First-principles data

r2SCAN+rVV10 run on β-Ga2O3(-201) slab in vacuum (6 cation layers, bulk space group C2/m), clean slab, indexed to a 12.2 × 3.0 × 5.8 Å bulk cell (remark: not checked against measurements) finished: surface stress along the cell's 3.04 Å edge (positive if tensile) = -2.55 N/m, surface stress perpendicular to the cell's 3.04 Å edge (positive if tensile) = -2.12 N/m, magnitude of the shear surface stress along the cell's 3.04 Å edge = 0.01 N/m